Simulation summary

At the an optimally tuned hybrid (PBE-based, with a spin-orbit correction) level, Zn2GeO4 (space group R-3) shows a calculated energy difference ΔEg between the smallest direct and fundamental band gaps using the optimally tuned (OT) hybrid of 0.00 eV.